ωB97M-V//ωB97X-D3(BJ) predicts that the reactant complex of the gas-phase protolysis Ti(N(CH3)2)2Cl2 + N2H4 → Ti(N(CH3)2)(NH2NH)Cl2 + HN(CH3)2 (2S+1 = 1) (remark: not checked against measurements) has a H(298 K) − ΣH(free reactants, 298 K) of -62.2 kJ mol⁻¹.

PBEsol gives the band of the Si-H stretch of SiH bonded to three Si (one mode per cell) at the reacting site after the step SiH2Cl2(g) → SiH2Cl* + Cl* (at two neighbouring top atoms (bare Si and bare Si)) on Si(111) surface with all other sites capped by H (1.2 nm² supercell) (remark: not checked against measurements; the product may have lower forms) an infrared intensity per cell for polarization perpendicular to the surface of 3.8 km/mol.

r²SCAN+rVV10//rev-vdW-DF2 gives adsorbed O2 on Al-terminated Ni2Al3(10-11) (remark: the same calculation in rev-vdW-DF2 missed its lab check on binding energies; some starts fell apart, so it may be short-lived) an adsorption free energy in the harmonic approximation at 200 °C and 10 Pa of -2.68 eV, an adsorption free energy in the harmonic approximation at 300 °C and 10 Pa of -2.43 eV and an adsorption free energy in the harmonic approximation at 400 °C and 10 Pa of -2.18 eV.

ωB97X-D3(BJ) predicts that gaseous La(vinyl)3⁺ (doublet, rearranged, cation of: trivinyllanthanum) has a ZPVE of 3.451 eV.

RPBE ΔSCF on r²SCAN+rVV10 geometries gives a C atom (bonded to 2 H, C and Ga; C-C 1.53 Å, C-Ga 2.05 Å; one of 2 alike) of intact adsorbed GaEt3 on bare Co(0001) (coverage 1.19 per nm²) (remark: its lab check passed, but had no case like this; at best metastable, as a reacted form is lower) a C 1s binding energy (referenced to the Fermi level, calibrated to one measured line) of 283.21 eV.

HSE06 gives the V_Al-Ga_Al complex in wurtzite aluminium nitride (P63mc, #186) (charge -1, spin 1, about C1 symmetry, nucleus: N with 3 Al at 1.80 to 1.82 Å, 3.45 Å from the atom with the most spin) a ¹⁴N HFC principal value Aii (lowest in magnitude) of 0.97 MHz, a ¹⁴N HFC principal value Aii (second largest in magnitude) of 1.36 MHz, a largest-magnitude principal component of the nitrogen-14 hyperfine interaction of 7.89 MHz and a core-polarization correction to the ¹⁴N Fermi-contact hyperfine coupling of -2.32 MHz.

PBE0-D3(BJ)//ωB97X-D3(BJ) gives the gas-phase ligand-exchange reaction InCl3 + GeH4 → InHCl2 + GeH3Cl (remark: not checked against measurements) a ΔrH(298 K) of 21.2 kJ mol⁻¹.

LAK ΔSCF on r²SCAN geometries gives an O atom (neighbours In at 2.20 Å (which has 4 O), In at 2.23 Å (6 O), In at 2.32 Å (5 O), In at 2.42 Å (5 O); 2.43 Å from the defect) at an O vacancy holding one H (charge +1; as H on metal; the missing O was bonded to 3 In; nearest metals In at 2.1 Å, In at 2.2 Å, In at 2.3 Å, In at 3.1 Å and In at 3.2 Å) in a-In2O3 (remark: not checked against measurements; a learned potential made the glass; without the cell's charged background, about 0.2 eV higher per unit of positive charge) a ΔBE(O 1s) relative to the O mean in the defect-free film of -0.35 eV.

PBEsol (partly with r²SCAN force constants) + T-matrix and Boltzmann transport gives Gd_In in zinc-blende indium(III) arsenide (defect conc. 1E20/cm³, charge 0) (remark: the same calculation in r2SCAN missed its lab check; the host's gap nearly or wholly closes in this functional) a κ_lat at 300 K with the defects modeled as pure mass disorder of 18.7 W m-1 K-1 and a lattice thermal conductivity κL at 300 K including only the force-constant perturbation of the defect of 10.9 W m-1 K-1.

r²SCAN ΔSCF on r²SCAN+rVV10 geometries predicts that a surface Hf atom (bonded to 5 O, and to 2 F of the adsorbate; 1.1 Å below the adsorbate-free surface's top heavy atom) beside reacted NF3 (split into N (on O) and 3 × F (on Hf)) on HfO2(001) (monoclinic, clean surface) (at a coverage of 0.95/nm²) (remark: its lab check passed, but had no case like this; the surface is metastable, as it has a lower form; other products may be lower; less sure for a transition metal in a compound) has a Hf 4f7/2 BE shift from the substrate signal of 0.43 eV, an initial-state component of the Hf 4f7/2 binding energy shift with respect to the substrate line of 0.17 eV and a final-state contribution to the Hf 4f7/2 core-level shift relative to the substrate peak of 0.26 eV.

RPBE//r²SCAN+rVV10 gives the ligand transfer O* + TiF4 → O-TiF3* + F*, which hands F to a top Mg atom (originally bonded to 5 O) on bare MgO(100) surface (surface unit cell of 1.41 nm²) (remark: not checked against measurements; a higher saddle may lie on the way; the saddle may be that of another motion) an activation barrier relative to the adsorbed state of 1.58 eV, an energy of the transition state relative to the isolated reactants of 0.76 eV and a reverse activation energy of 0.01 eV.

r²SCAN+rVV10 predicts that the band of the O-H stretch of weakly hydrogen-bonded OH bonded to Si (one mode per cell) at the reacting site before the step O-Ru(C5H5)* + H2O + H2O → O-Ru(OH)* + CpH + H2O (earlier: RuCp2 binds at O-H and loses Cp as CpH) on hydroxylated (101) face of α-cristobalite SiO2 with 4.9 OH nm⁻² present as single silanols (1.6 nm² supercell) (remark: such values missed their lab check in r2SCAN+rVV10; rough for a hydrogen-bonded group) has a ν_anh (Morse estimate) of 3484 cm^-1.

DD-r²SCAN gives O_i in bixbyite yttrium(III) oxide (total magnetic moment 0 μB for q = 0 and 1 μB for q = -1, metastable configuration at q = 0) (remark: one charge is never the lowest (negative U)) a mass-weighted lattice relaxation ΔQ between the 0 and -1 charge states of 5.74 amu^½ Å and a largest shift in atomic position between the relaxed 0 and -1 charge states of 1.15 angstrom.

LC-ωPBE gives a Si dangling bond (backed by three O) near the interface of SiO2 on Si(001) (3.1 Å into the amorphous SiO2 from interface 1, total charge 0, reaction: Si• + HF → Si-F + H) (remark: one path at one site in one model; the products have a lower arrangement; not checked against measurements) a reverse activation energy of 1.78 eV and a ΔE_rxn of -0.85 eV.

HSE06 on r²SCAN+rVV10 geometries gives zinc blende Al0.75Sc0.25N with Mg on 8.33% of the cation sites and Zr on 8.33% of the cation sites (stress-free, one quasi-random Al28Sc12Zr4Mg4N48 cell) (remark: not checked against measurements) a valence-band-edge shift from the wurtzite phase, referenced to the anions of -0.04 eV and a ΔEc relative to wurtzite (anion-aligned) of -0.20 eV.

rev-vdW-DF2 gives the band of the symmetric Si-C stretch of CH3 bonded to Si (one mode per cell) at the reacting site after the step O-H* + SiMe3(NMe2) → O-SiMe3* + HNMe2 on GaAs(110) slab with a single H adsorbed on every top-layer As and a single OH on every top-layer Ga (1.4 nm² supercell) (remark: not checked against measurements; the product may have lower forms) an infrared intensity per cell for polarization perpendicular to the surface of 0.1 km/mol.

HISS predicts that Ta_Ti in rutile (titania) (spin magnetic moments of 0 and 1 μB in charge states +1 and 0, respectively) (remark: depends on the cell's size; the host also self-traps holes; such values missed their lab check) has a photoluminescence linewidth at 0 K for recombination of a valence-band hole with the defect in charge state 0 of 0.65 eV.

rev-vdW-DF2 gives atomic I adsorbed on Al-terminated θ-CuAl2(001) precovered with 3.4 CH3CH(CH2)CH3 per nm² (1.46 nm² surface supercell) (remark: the surface itself rearranges) a shortest adsorbate-to-substrate I–Al bond distance of 2.67 angstrom.

G0W0@ωB97X-D3(BJ)//ωB97X-D3(BJ) gives gaseous Ga(OiPr)2 (name: diisopropoxogallium) (remark: not checked against measurements) a vertical ionization energy from occupied level 7 (counted from the HOMO, degenerate levels as one) of 12.8 eV, a vertical ionization energy from occupied level 8 (counted from the HOMO, degenerate levels as one) of 12.8 eV, a vertical ionization energy from occupied level 9 (counted from the HOMO, degenerate levels as one) of 13.4 eV, a vertical ionization energy from occupied level 10 (counted from the HOMO, degenerate levels as one) of 13.9 eV, a vertical ionization energy from occupied level 11 (counted from the HOMO, degenerate levels as one) of 14.2 eV and a vertical ionization energy from occupied level 12 (counted from the HOMO, degenerate levels as one) of 14.8 eV.

PW6B95-D3(BJ)//ωB97X-D3(BJ) predicts that the vapor-phase conversion of B(CH3)3 and CH3 into B(CH2)(CH3)2 and CH4 by an abstraction mechanism has a ΔrH(298 K) of -40.6 kJ mol⁻¹.

r2SCAN predicts that an O atom (bonded to 1 In and 2 Ga; 2.78 Å from the defect) at interstitial H (charge -1; as H on metal; nearest metals Ga at 1.7 Å, Zn at 1.9 Å, Zn at 2.6 Å, Ga at 3.1 Å and Ga at 3.3 Å) in amorphous In-Ga-Zn oxide (In:Ga:Zn = 1:4:1) (remark: such values missed their lab check; a learned potential made the glass; usually not the lowest form at this charge) has a ¹⁷O quadrupole coupling constant (C_Q) of 5.20 MHz and an electric field gradient asymmetry parameter of 0.48.

r2SCAN gives the W_Hf-La_Zr complex in hafnium zirconate (Pc, #7) (ordered phase of the alloy, minimum-energy defect configuration at each q) (remark: the supercell may bias an open shell's anisotropy; not checked against measurements) an algebraically smallest eigenvalue of Pij, the elastic dipole tensor, in the -1 charge state with EF at the valence-band edge (positive if the crystal expands) of 10.3 eV, an intermediate principal value of the elastic dipole tensor (positive = expansive) for charge state -1, Fermi level at the VBM of 15.2 eV and a P1 in the -1 charge state for EF = Ev (elastic dipole principal values ordered P1 ≥ P2 ≥ P3, positive for dilatation of the crystal) of 21.7 eV.

PBEsol ΔSCF on r²SCAN geometries gives a vacancy of Sb in zinc-blende GaSb (F-43m) (charge +1, atom: Ga with 3 Sb at 2.60 to 2.61 Å, 3.2 Å from the defect) (remark: such values missed their lab check, which had only other elements; one k-point can split like atoms by about 0.3 eV; less sure, as charge may have moved towards the hole) a Ga 2p core-level binding energy shift from the defect-free crystal of 0.52 eV.

r2SCAN gives In_N in dititanium nitride (P42/mnm, #136) (remark: not checked against measurements) a solution energy of In relative to bulk In and N2 of 10.24 eV.

LAK on r²SCAN geometries predicts that an In atom (bonded to 5 O; 3.35 Å from the defect) at interstitial H (charge +1; as a hydroxyl; nearest metals In at 2.5 Å, In at 2.7 Å, In at 2.9 Å, In at 3.2 Å and In at 3.3 Å) in non-crystalline In-Ga oxide of metal composition In:Ga = 3:1 (remark: such values missed their lab check, which had only other elements; a learned potential made the glass) has a C_Q (e²qQ/h) of ¹¹⁵In of 210 MHz.

HSE06 at r²SCAN's lattice predicts that the F_i-C_i complex in 4H-carborundum (4H host, defect with charge -2 and Cs point-group symmetry) (remark: further local modes may be missing) has a C–C bond length at the defect of 1.439 angstrom and an average distance between the defect F atom and 3 neighboring Si atoms of 1.917 angstrom.

harmonic transition-state theory on rev-vdW-DF2 gives the reaction Mo(acac)3* → Mo(CH3C(O)CC(CH3)O)(acac)2* + H* on Mo(110) precovered with 3.4 C2H5 per nm² (1.75 nm² cell, acac: acetylacetonate) (remark: this method missed its lab check on clean surfaces' barriers; may be too fast, as any rise to the separated fragments isn't counted) a decadic logarithm of the forward rate coefficient in s⁻¹ at 200 °C of 12.0, a decadic logarithm of the forward rate coefficient in s⁻¹ at 300 °C of 12.3, a decadic logarithm of the forward rate coefficient in s⁻¹ at 400 °C of 12.4 and a log10(reaction probability per collision from the gas) at 300 °C, site blocking by the layer ignored of 0.0.

r²SCAN+rVV10 predicts that the band of the torsion of CH3 bonded to N (mixed with the skeletal bend at Si bonded to three C and N; one mode per cell) at the reacting site after the step SiMe3(NMe2) → SiMe3* + NMe2* on bare β-Si3N4(0001) (1.5 nm² cell) (remark: not checked against measurements; the product may have lower forms; less sure, as it couples to atoms that were held) has an infrared intensity per cell for polarization perpendicular to the surface of 1.6 km/mol.

r2SCAN gives an O atom (of a hydroxyl; neighbours Zn at 2.10 Å (which has 5 O), In at 2.16 Å (6 O), In at 2.23 Å (5 O); H at 0.977 Å; 0.98 Å from the defect) at interstitial H (charge +1; as a hydroxyl; nearest metals Zn at 2.4 Å, Zn at 2.5 Å, Zn at 2.5 Å, In at 2.6 Å and In at 2.7 Å) in amorphous In-Ga-Zn oxide (In:Ga:Zn = 5:1:3) (remark: not checked against measurements; a learned potential made the glass; the structure isn't a minimum in HSE06; includes a lasting rearrangement of the glass; without the cell's charged background, about 0.2 eV higher per unit of positive charge; with the core hole its sign may differ) an initial-state oxygen 1s core-electron binding energy minus its mean value in the film without defects of 0.94 eV and a change in the atom's initial-state O 1s binding energy on introducing the defect of 0.96 eV.

PBEsol on r²SCAN geometries predicts that Hf_W substitutional defect in amorphous Ni55W45 (averaged over sites) (remark: not checked against measurements; a learned potential made the glass; only 1 site gave a value) has a formation energy of the substitutional atom, bulk Hf and W references of -0.74 eV.

B3LYP-D4/C-PCM predicts that the first intermediate in the aqueous cleavage of the Hf-O bond of HfF3-OSi(OH)3 (a cluster model of a silicate of Hf) by HCl (3 further explicit waters, etchant at 1 mol/L, its parts already together, a path on which the metal first binds the new group; at this point: with the bond whole and a new group other than water on the metal) has a r(Hf–O_leaving) of 2.037 angstrom, a new Hf–Cl bond length of 2.508 angstrom and an angle between the newly formed bond and the leaving-group bond of 92 °.

HSE06 on r²SCAN geometries predicts that an O atom (bonded to 2 In and 1 Ga; to 1 In and 2 Ga without the defect; 3.10 Å from the defect) at interstitial H (charge -1; as H on metal; nearest metals In at 1.8 Å, In at 2.1 Å, Zn at 3.0 Å, In at 3.1 Å and In at 3.4 Å) in amorphous In-Ga-Zn-O (In:Ga:Zn = 4:1:1) (remark: such values missed their lab check; a learned potential made the glass; usually not the lowest form at this charge) has a ¹⁷O quadrupole coupling constant (C_Q) of 3.95 MHz.